r2SCAN with HSE06's shift run on amorphous 37.4La2O3–47.3HfO2–15.3Al2O3 (mol%) (remark: a learned potential made the glass) finished: calculated Tauc gap = 5.491 eV, index of refraction (n) for 633 nm light = 2.004
HSE06 run on a-Si33.33O66.67, Au_Si center, avg. over sites (remark: this method missed its lab check; a learned potential made the glass; HSE06 spreads holes too much in silica) finished: vertical trap level above the valence band edge for q = 0 → -1 = 3.86 eV, vertical (Franck–Condon) 0 → -1 transition level below the CBM = 3.64 eV, vertical trap level above the valence band edge for q = -1 → 0 = 1.28 eV, vertical (Franck–Condon) -1 → 0 transition level below the CBM = 6.22 eV, vertical trap level above the valence band edge for q = -2 → -1 = 3.70 eV, vertical (Franck–Condon) -2 → -1 transition level below the CBM = 3.80 eV